Computed values

Calculations on V5Al4 (No. 139) with PET-OMat-S (machine-learned potential) yield a bulk modulus of 134 GPa.
With GGA-PBEsol, we obtain for NbNi (No. 123) a bulk modulus of 210 GPa.
With GGA-PBEsol, we obtain for ZrFeH (No. 51) a bulk modulus of 160 GPa.
With GGA-PBEsol, we obtain for In4AlN2As3 (No. 160) a bulk modulus of 75 GPa.
With PET-MAD-S 1.6 (machine-learned potential), we obtain for Ir6Zn5Ge (No. 65) a bulk modulus of 208 GPa.
With r²SCAN, we obtain for Li4Sr4Bi3Sb (I4mm) a bulk modulus of 33 GPa.
Calculations on Cs2CaZn2SeS3 (Cm) with GGA-PBEsol yield a bulk modulus of 31 GPa.
Calculations on BaAu2GaAl (No. 119) with GGA-PBEsol yield a bulk modulus of 69 GPa.
With r²SCAN, we obtain for RaBiO2I (No. 63) a bulk modulus of 35 GPa.
Calculations on BaY2O4 (Fd-3m) with r²SCAN yield a bulk modulus of 112 GPa.
Calculations on Nb2VC2 (No. 12) with GGA-PBEsol yield a bulk modulus of 240 GPa.
Calculations on Ca4Pt3Ag (R-3m) with GGA-PBEsol yield a bulk modulus of 70 GPa.